ZrPtS₂Se₂, nanosheet, in-plane εxx = εyy = -0.75% by r2SCAN meta-GGA → CBM effective mass 0.40 m0
In₂SeS in #187, (0001) in-plane biaxial strain of -1% by r²SCAN+D3(BJ) → CBM effective mass 0.16 m0
Pb₂TiSnO₆ in #99 by PBEsol+U → CBM effective mass 0.41 m0
ZrGeO₄ in #150, under 0.5 GPa by SCAN → CBM effective mass 0.63 m0
Mg₂PI in #156 by DFT-LDA → CBM effective mass 0.19 m0
Al₄BiAs₂Sb in #160 by r²SCAN+D4 → CBM effective mass 0.10 m0
InGa3B2N6 in P3m1 by optB88-vdW → CBM effective mass 0.27 m0
Re₂Se₄Cl₅ in #1 by TASK (remark: doubtful) → CBM effective mass 3.54 m0
Pb₅S₃Te₂ in #166, (0001) in-plane biaxial strain of +1.6% by DFT (PBEsol) → CBM effective mass 0.12 m0
pre-perovskite PbTiO₃, (001) in-plane biaxial strain of +3% by DFT (PBEsol) → CBM effective mass 1.06 m0
ZnSnF₆ in #6, (100) in-plane biaxial strain of +2% by PBE+D3(BJ) → CBM effective mass 0.48 m0
GaScAlN₃ in #44 by DFT-LDA → CBM effective mass 0.48 m0
B₂PN in #115, (001) in-plane biaxial strain of -2.4% by PBE+D3 (remark: doubtful) → CBM effective mass 0.27 m0
Ba2SrTi3O9 in Cmmm by DFT (PBE) → CBM effective mass 0.55 m0
Sn₄S₇Se in #156 by r²SCAN+D3(BJ) → CBM effective mass 0.39 m0
LuAlNb₂O₈ in #8 by rSCAN → CBM effective mass 1.26 m0